Formula & Symmetry & System & Functional & Result \\
\hline
C54-TiSi₂ & - & gadolinium dopant on a titanium site, 1 of 12 replaced & r2SCAN & DOS near EF (about ±0.4 eV) 0.381 states/eV per atom; spin polarization ratio near the Fermi energy -2.38 %; total spin moment per cell 7.295 Bohr magnetons; maximum spin magnetic moment on a single atom 7.015 Bohr magnetons \\
BaAu₃Si & R3, No. 146 & - & SG4 & DOS near EF (about ±0.4 eV) 0.343 states/eV per atom \\
Hf4ZnInC2 & P-6m2 & - & AM05 & DOS near EF (about ±0.4 eV) 0.490 states/eV per atom \\
CaIr₂RhAl₄ & R3̄m, No. 166 & ruthenium dopant on an iridium site, 12.5% Ru-doped & vdW-DF & DOS near EF (about ±0.4 eV) 0.263 states/eV per atom \\
TiTaNb₃C₄ & Cm, No. 8 & - & HSE06 & DOS near EF (about ±0.4 eV) 0.314 states/eV per atom \\
PtCuAl₆ & Pmmm, No. 47 & neutral vacancy on the aluminum sublattice (site 2 of 3), cell size N_atoms = 32 & MVS & DOS near EF (about ±0.4 eV) 0.339 states/eV per atom \\
LaAg₂O₄ & I4₁/a, No. 88 & - & r²SCAN+D3(BJ) & DOS near EF (about ±0.4 eV) 0.458 states/eV per atom \\
HfB₂ & P3̄m1, No. 164 & magnesium dopant on a hafnium site, 1 of 18 replaced & PBEsol & DOS near EF (about ±0.4 eV) 0.076 states/eV per atom \\